[rev-vdW-DF2] the reaction CuCl* + H* → Cu* + HCl* on Al-terminated θ-CuAl2(001): d(Cu–Cl) at the transition state for the bond being cleaved = 3.03 Å, Cl-H bond length in the transition state (forming bond) = 1.35 Å, ν‡ (magnitude of the imaginary frequency, fixed slab) = 40 1/cm, net adsorbate charge at the transition state from Bader analysis = -1.00 e, E_ZPE(TS) − E_ZPE(IS) = -0.01 eV
[rev-vdW-DF2] decomposition of the CuCl adsorbate to Cu and Cl adatoms on copper (111) (remark: it probably has a faster way to split): d(Cu–Cl) at the transition state for the bond being cleaved = 3.08 Å, ν‡ (magnitude of the imaginary frequency, fixed slab) = 47 1/cm, net adsorbate charge at the transition state from Bader analysis = -0.44 e, E_ZPE(TS) − E_ZPE(IS) = -0.01 eV